Computed values

Within PBEsol, interstitial F at the coincidence interface of tetragonal MoSi2(110) with N-terminated TiN(111) (one solute atom per 0.71 nm², matched at 4:9 surface cells, rotated by 0.1°, TiN strained by 0.9% and 0.6%) (remark: the same calculation in r2SCAN missed its lab check; an idealized interface, with no sites tried inside the TiN; the fracture surfaces are metastable) is found to have a change in Griffith work of interfacial separation per solute atom (Rice-Wang, negative if embrittling), solute on the MoSi2 fracture surface of -2.30 eV. Pb segregated at the Σ9 (114)[1-10] symmetric tilt grain boundary in bcc Mo (one solute atom per 0.84 nm²) was studied in RPBE (remark: only its sign in r2SCAN was checked against measurements), where its change in ideal work of separation per segregant atom, Rice-Wang thermodynamic model, segregant remaining at its as-fractured site (negative if embrittling) equals -1.72 eV. Sn at the Rh(111)/TaN(0001) coincidence interface with Ta-terminated WC-type TaN (one solute atom per 1.00 nm², matched at 16:13 surface cells, rotated by 13.9°, TaN strained by 1.5% and 1.5%) was studied in r2SCAN (remark: this method missed its lab check; an idealized interface, with no sites tried inside the TaN; the host has moments that may be an artifact; the conductor would break within itself first), where its change in Griffith work of interfacial separation per solute atom (Rice-Wang, negative if embrittling), solute on the TaN fracture surface equals -0.27 eV and its W_sep(segregated) − W_sep(clean) per unit area, solute on the TaN fracture surface equals -0.04 J/m^2. Within PBEsol, B at the Σ19 (331)[1-10] symmetric tilt grain boundary in fcc Cu (one solute atom per 1.11 nm²) (remark: only its sign in r2SCAN was checked against measurements) is found to have a change in ideal work of separation per segregant atom, Rice-Wang thermodynamic model, segregant remaining at its as-fractured site (negative if embrittling) of 1.01 eV. Within RPBE, F at the (21-31) twin boundary in hcp Ru (one solute atom per 0.93 nm²) (remark: only its sign in r2SCAN was checked against measurements) is found to have a change in Griffith work of interfacial separation per solute atom (Rice-Wang, negative if embrittling), solute at the energetically preferred site on either fracture surface of -3.55 eV. Cl in place of Si at the MoSi2(110) (tetragonal) / TaN(0001) (WC-type, N-terminated) coincidence interface (one solute atom per 0.71 nm², matched at 4:9 surface cells, rotated by 0.1°, TaN strained by 2.8% and 2.5%) was studied in r2SCAN (remark: this method missed its lab check; an idealized interface, with no sites tried inside the TaN; the fracture surfaces are metastable; the host has moments that may be an artifact), where its change in Griffith work of interfacial separation per solute atom (Rice-Wang, negative if embrittling), solute on the MoSi2 fracture surface equals -4.44 eV and its W_sep(segregated) − W_sep(clean) per unit area, solute on the MoSi2 fracture surface equals -1.00 J/m^2. W substituting for Ti at the coincidence interface of C54 TiSi2(001) with two sheets of graphene (one solute atom per 0.59 nm², matched at 1:4 surface cells, rotated by 0.1°, graphene strained by -2.8% and -3.4%, with a the shortest axis and c the longest) was studied in RPBE+D4 (remark: the same calculation in r2SCAN missed its lab check; an idealized interface, with no sites tried inside the graphene; the fracture surfaces are metastable), where its change in Griffith work of interfacial separation per solute atom (Rice-Wang, negative if embrittling), solute on the TiSi2 fracture surface equals -0.19 eV. Mo substituting for Ni at the Σ11 (113)[1-10] symmetric tilt grain boundary in fluorite NiSi2 (one solute atom per 0.72 nm²) was studied in RPBE (remark: not checked against measurements; the cut leaves faces that lie above the crystal's plain ones), where its change in Griffith work of interfacial separation per solute atom (Rice-Wang, negative if embrittling), solute at the energetically preferred site on either fracture surface equals 0.53 eV. Within r2SCAN, Cu substituting for Al at the coincidence interface of RuAl(110) with Si-terminated 3C-SiC(111) (one solute atom per 1.64 nm², matched at 13:20 surface cells, rotated by 16.1°, SiC strained by 0.8% and -1.3%) (remark: this method missed its lab check; an idealized interface, with no sites tried inside the SiC; the host has moments that may be an artifact) is found to have a change in Griffith work of interfacial separation per solute atom (Rice-Wang, negative if embrittling), solute on the RuAl fracture surface of 0.62 eV and a W_sep(segregated) − W_sep(clean) per unit area, solute on the RuAl fracture surface of 0.06 J/m^2. Ti at the Cu(111)/bilayer graphene coincidence interface (one solute atom per 0.66 nm², matched at 12:13 surface cells, rotated by 16.1°, graphene strained by -1.5% and -1.5%) was studied in rev-vdW-DF2 (remark: the same calculation in r2SCAN missed its lab check; an idealized interface, with no sites tried inside the graphene), where its change in work of separation per solute atom (Rice-Wang model, solute left on the graphene surface, negative for embrittlement) equals 3.61 eV. Within RPBE, Ar segregant at the coincidence interface between Cu(111) and β-Si3N4(0001) (one solute atom per 0.50 nm², matched at 9:1 surface cells, rotated by 0°, Si3N4 strained by -0.3% and -0.3%) (remark: the same calculation in r2SCAN missed its lab check; an idealized interface, with no sites tried inside the Si3N4; the conductor would break within itself first; the fracture surfaces are metastable) is found to have a Rice-Wang change in cleavage work per impurity atom (negative when embrittling), impurity left on the Cu side of the cleaved interface of -3.64 eV. Ti substituted on the Al sublattice at the Al-terminated θ-CuAl2(001) ‖ TiN(001) coincidence interface (one solute atom per 0.72 nm², matched at 1:4 surface cells, rotated by 0°, TiN strained by 0.3% and 0.3%) was studied in PBEsol (remark: the same calculation in r2SCAN missed its lab check; an idealized interface, with no sites tried inside the TiN), where its change in Griffith work of interfacial separation per solute atom (Rice-Wang, negative if embrittling), solute on the TiN fracture surface equals 3.63 eV. Mn substituting for Ni at the coincidence interface of NiAl(110) with Ru(0001) (one solute atom per 0.93 nm², matched at 8:15 surface cells, rotated by 30°, Ru strained by -0.2% and -2.2%) was studied in PBEsol (remark: the same calculation in r2SCAN missed its lab check; an idealized interface, with no sites tried inside the Ru; the conductor would break within itself first), where its Rice-Wang change in cleavage work per impurity atom (negative when embrittling), impurity left on the Ru side of the cleaved interface equals 1.09 eV. Within PBEsol, substitutional Cu (on Co sites) at the Σ9 (221)[1-10] symmetric tilt grain boundary of cubic fluorite CoSi2 (one solute atom per 1.27 nm²) (remark: not checked against measurements) is found to have a change in Griffith work of interfacial separation per solute atom (Rice-Wang, negative if embrittling), solute at the energetically preferred site on either fracture surface of -0.66 eV. Mg at the coincidence interface of Ir(111) with Si-terminated 3C-SiC(111) (one solute atom per 0.77 nm², matched at 4:3 surface cells, rotated by 30°, SiC strained by 1.9% and 1.9%) was studied in PBEsol (remark: the same calculation in r2SCAN missed its lab check; an idealized interface, with no sites tried inside the SiC; the conductor would break within itself first), where its Rice-Wang change in cleavage work per impurity atom (negative when embrittling), impurity left on the Ir side of the cleaved interface equals -0.17 eV. Co substitution for Ni at the (111) TB in MnP-type NiSi (one solute atom per 1.14 nm²) was studied in RPBE (remark: not checked against measurements; the cut leaves faces that lie above the crystal's plain ones), where its change in Griffith work of interfacial separation per solute atom (Rice-Wang, negative if embrittling), solute at the energetically preferred site on either fracture surface equals 0.07 eV. Within r2SCAN, Ru in place of Ti at the coincidence-lattice heterointerface of C54 TiSi2(001) and body-centred cubic Ta(110) (one solute atom per 1.18 nm², matched at 6:15 surface cells, rotated by 10.7°, Ta strained by 1.6% and 0.2%, with a the shortest axis and c the longest) (remark: this method missed its lab check; an idealized interface, with no sites tried inside the Ta; the conductor would break within itself first) is found to have a change in Griffith work of interfacial separation per solute atom (Rice-Wang, negative if embrittling), solute on the TiSi2 fracture surface of -0.25 eV and a W_sep(segregated) − W_sep(clean) per unit area, solute on the TiSi2 fracture surface of -0.03 J/m^2. Within rev-vdW-DF2, Ag at the Mo(110)/bilayer graphene coincidence interface (one solute atom per 1.12 nm², matched at 16:22 surface cells, rotated by 6.2°, graphene strained by -0.1% and -2.6%) (remark: the same calculation in r2SCAN missed its lab check; an idealized interface, with no sites tried inside the graphene) is found to have a Rice-Wang change in cleavage work per impurity atom (negative when embrittling), impurity left on the Mo side of the cleaved interface of -0.56 eV. WSi2 (C11b), (114)[1-10] symmetric tilt GB, Co on Si site (one solute atom per 0.82 nm²) was studied in PBEsol (remark: not checked against measurements; the fracture surfaces are metastable), where its change in Griffith work of interfacial separation per solute atom (Rice-Wang, negative if embrittling), solute at the energetically preferred site on either fracture surface equals 1.66 eV. ruthenium at the coincidence-lattice interface between the (111) face of Rh and the (001) face of TiN (one solute atom per 1.00 nm², matched at 16:11 surface cells, rotated by 4.3°, TiN strained by 2.4% and -0.8%) was studied in PBEsol (remark: the same calculation in r2SCAN missed its lab check; an idealized interface, with no sites tried inside the TiN), where its change in Griffith work of interfacial separation per solute atom (Rice-Wang, negative if embrittling), solute on the TiN fracture surface equals 3.39 eV. Within RPBE, the Mg_Si substitutional defect at the (131) twin boundary in C54-type TiSi2 (one solute atom per 0.73 nm², with a the shortest axis and c the longest) (remark: not checked against measurements) is found to have a change in Griffith work of interfacial separation per solute atom (Rice-Wang, negative if embrittling), solute at the energetically preferred site on either fracture surface of -0.91 eV. Cl substituting for Sc at the coincidence interface of Al3Sc(111) with N-terminated wurtzite AlN(000-1) (one solute atom per 1.16 nm², matched at 4:13 surface cells, rotated by 13.9°, AlN strained by 3.2% and 3.2%) was studied in RPBE (remark: the same calculation in r2SCAN missed its lab check; an idealized interface, with no sites tried inside the AlN; a lower, rearranged form isn't counted; the conductor would break within itself first; the fracture surfaces are metastable; includes a transfer of charge that parted faces wouldn't have), where its change in Griffith work of interfacial separation per solute atom (Rice-Wang, negative if embrittling), solute on the AlN fracture surface equals 0.03 eV. B substituting for Si at the metastable form of the coincidence interface of Si-terminated NiSi2(111) with O-terminated α-quartz SiO2(0001) (one solute atom per 0.88 nm², matched at 7:4 surface cells, rotated by 19.1°, SiO2 strained by 2.4% and 2.4%) was studied in RPBE (remark: the same calculation in r2SCAN missed its lab check; an idealized interface, with no sites tried inside the SiO2; the partner has distorted; the clean interface may be only metastable; the fracture surfaces are metastable; the conductor would break within itself first; the bare oxygen-rich face may have a lower form), where its change in Griffith work of interfacial separation per solute atom (Rice-Wang, negative if embrittling), solute on the NiSi2 fracture surface equals -0.08 eV. Within r2SCAN+rVV10, Ta at the Ru(0001)/bilayer graphene coincidence interface (one solute atom per 0.82 nm², matched at 13:16 surface cells, rotated by 13.9°, graphene strained by -1% and -1%) (remark: the same calculation in r2SCAN missed its lab check; an idealized interface, with no sites tried inside the graphene) is found to have a change in work of separation per solute atom (Rice-Wang model, solute left on the graphene surface, negative for embrittlement) of 7.83 eV and a ΔW_sep per area, solute on the graphene fracture surface of 1.53 J/m^2.